rev-vdW-DF2 gives the Ta(CH3)3Cl2 adsorbate on the silicon-terminated (10-12) face of TaSi2 already covered by 11.8 additional silicon atoms per square nanometer (1.53 nm² surface supercell) (remark: this method missed its lab check on clean surfaces) an adsorption energy (negative if bound) of -0.74 eV and a change in adsorption energy from the clean surface (positive if weaker) of 0.50 eV. optB88-vdW//rev-vdW-DF2 predicts that O2 on iridium(111) with a Me-amd precoverage of 2.5 per nm² (1.61 nm² cell, Me-amd: N,N'-dimethylacetamidinate) (remark: the same calculation in rev-vdW-DF2 missed its lab check on clean surfaces; an adsorbed state may be short-lived) has an adsorption energy (negative if bound) of -1.97 eV. rev-vdW-DF2//r²SCAN+rVV10 gives hydroxylated bixbyite In2O3(111) (3.4 bridging OH per nm²) with adsorbed SF6 (molecularly adsorbed at 0.56 per nm²) (remark: not checked against measurements) an adsorption energy (negative if bound) of -0.25 eV. r²SCAN+rVV10 predicts that SiMe3(NHSiMe3) adsorbed on Si0.5Ge0.5(100)-(2×1), with one Cl on each dimer atom (molecularly adsorbed at 0.82 per nm²) (remark: not checked against measurements; one random arrangement of the alloy) has an adsorption energy (negative if bound) of -0.50 eV.